DFT results

When HCHO* → HCO* + H* on Ru(0001) with 1.3 2,4-dimethylpentadienyl ligands per nm² preadsorbed (1.59 nm² cell, dmpd: 2,4-dimethylpentadienyl) is calculated with r²SCAN+rVV10//rev-vdW-DF2 (remark: the same calculation in rev-vdW-DF2 missed its lab check on clean surfaces' barriers; an adsorbed state may be short-lived), the reverse activation barrier from the separately adsorbed products is 0.64 eV.
We ran optB88-vdW//rev-vdW-DF2 on the surface reaction SiH3Cl* → SiH3* + Cl* on NiSi (111), Ni/Si-terminated, carrying 1.9 EtCp per nm² beforehand (cell cross-section 1.54 nm^2) (remark: the same calculation in rev-vdW-DF2 missed its lab check on clean surfaces' barriers) and found that its reverse activation barrier from the separately adsorbed products is 1.55 eV and its energy of the transition state relative to the gas-phase reactant is -0.31 eV.